We ran PBE0-D3(BJ) on the gas-phase reaction Zn(NMe2)(OH) → Zn(NMe2) + OH (remark: not checked against measurements) and found that its BDE at 298 K is 401.4 kJ/mol and its reaction entropy change at 298 K, 1 bar is 146 J/(mol K). When SiH2Cl2 on (131)-oriented C54 TiSi2 with a mixed Si/Ti terminating layer (crystal axes chosen so that a < b < c) is calculated with r2SCAN+rVV10//rev-vdW-DF2 (remark: the same calculation in rev-vdW-DF2 missed its lab check on binding energies; some starts fell apart, so it may be short-lived), the G_ads (harmonic), 10 Pa, 200 °C is -0.46 eV, the G_ads (harmonic), 10 Pa, 300 °C is -0.21 eV and the G_ads (harmonic), 10 Pa, 400 °C is 0.03 eV. We ran PBE0-D3(BJ)//ωB97X-D3(BJ) on the gas-phase ion-pair formation e⁻ + SnEt2Cl2 → SnEtCl2⁻ + C2H5⁺ + e⁻ (remark: not checked against measurements) and found that its 0 K thermochemical threshold energy is 7.79 eV. When the (310) cubic CoSi surface [P2_13] (outer planes as cut: Si/Co/Si/Co at depths of 0.0/0.1/0.4/0.6 Å) is calculated with rev-vdW-DF2 (remark: not checked against measurements), the surface energy σ is 2.61 J/m². We ran rev-vdW-DF2//PBE0-D3(BJ) on the gas-phase reaction HfBr3 → HfBr2 + Br (remark: not checked against measurements) and found that its enthalpy of reaction at 298 K is 434.6 kJ/mol. We ran r2SCAN+rVV10 on the reaction O-H* + Ru(tmm)(CO)3 → O-Ru(CO)3(tmm·H)* (Ru(tmm)(CO)3 = tricarbonyl(trimethylenemethane)ruthenium) at a full inhibitor layer of butyltrihydroxysilane (bound by Si(nBu)(OH)3 → SiC4H11O3* + H*; 2.8 per nm²), less one molecule per cell, on methylated amorphous SiO2 as a model for SiOCH, with 2.8 Si–CH3 nm⁻² and 1.4 OH nm⁻² (cell footprint 1.45 nm²) (remark: a surface atom is drawn up, over an unknown barrier; an unconfirmed saddle; one patch of a glass that a learned potential made; the slab may have a lower form) and found that its Bader partial charge on the reacting O atom in the transition-state structure is -1.47 e, its Bader partial charge on the reacting H atom in the transition-state structure is 0.60 e, its Bader partial charge on the reacting Ru atom in the transition-state structure is 0.95 e and its Bader partial charge on the reacting C atom in the transition-state structure is -0.14 e. We ran r2SCAN-D4//ωB97X-D3(BJ) on the gas-phase dissociative ionization e⁻ + tBu-dad → (CH3)3CNCHCHNC(CH2)(CH3)2⁺ (rearranged) + H + 2 e⁻ (parent molecule: 1,4-di-tert-butyl-1,4-diazabutadiene) and found that its 0 K thermochemical threshold energy is 8.80 eV. We ran RPBE on PBEsol geometries on Nb solute substituting for Rh at the edge dislocation with Burgers vector 1/2⟨110⟩ in cubic Rh [Fm-3m] (b = 1/2⟨110⟩, ξ ∥ ⟨112⟩, (111) glide plane, defect repeated periodically every 9.3 Å along the line) (remark: the same calculation in r2SCAN missed its lab check in other metals) and found that its dislocation binding energy Eb (Eb > 0 means attraction) is 0.38 eV. We ran PBE0-D3(BJ) on the gas-phase reaction SnH3(NHtBu) → SnH2 + tBuNH2 (remark: not checked against measurements) and found that its one-step enthalpic barrier at 298 K is 182.6 kJ/mol and its entropy of activation at 298 K and 1 bar (one step) is 1 J/(mol K). We ran B3LYP-D4/C-PCM on the intermediate in the aqueous cleavage of the Ge-S bond of Ge(OH)3-SGeH3 (a cluster model of sulfur-passivated germanium) by H3PO4 (3 further explicit waters, etchant at 1 mol/L, associative path; at this point: adduct) and found that its internuclear distance of the scissile Ge–S bond to the leaving group is 2.214 Å. We ran B2GP-PLYP-D3(BJ)//ωB97X-D3(BJ) on the gas-phase dissociative ionization e⁻ + Mg(NMe2)(OH) → Mg(OH) + NMe2⁺ + 2 e⁻ (remark: not checked against measurements; a ground state's spin is unsure; the ion is taken intact, though it has a lower isomer) and found that its 0 K thermochemical threshold energy is 11.65 eV. We ran r2SCAN on an In atom (bonded to 5 O; 3.95 Å from the defect) at interstitial H (charge -1; as H on metal; nearest metals Zn at 1.7 Å, Zn at 1.8 Å, In at 2.7 Å, Zn at 2.7 Å and Zn at 2.9 Å) in amorphous In-Zn-O with In:Zn = 1:3 (remark: not checked against measurements; a learned potential made the glass; usually not the lowest form at this charge; without the cell's charged background, about 0.2 eV higher per unit of positive charge; with the core hole its sign may differ) and found that its ΔEB(In 1s, initial state) with respect to the pristine-film In average is 0.21 eV and its In 1s BE shift (initial state only, same atom, defective minus pristine) is -0.09 eV.